DFT results

PBEsol predicts that a Mo monomer at a close-packed step on Nb(110) (remark: the adatom is metastable, as it's lower once it enters or rearranges the surface) has a minimum Nb distance at the step's foot of 2.40 Å, an atoms-in-molecules (Bader) charge at the step foot of -0.53 e and a size of the Hirshfeld local spin moment at the step foot of 0.00 Bohr magnetons.